formula  symmetry  system  theory  calculated smallest valence-to-conduction band gap at the same k-point [eV]
Mg₂CuAlSe₄  No. 121  -  GW (G₀W₀@HSE06)  2.982
Al3N2P  P31m  on the lattice of Ga3N2P  r2SCANh  2.329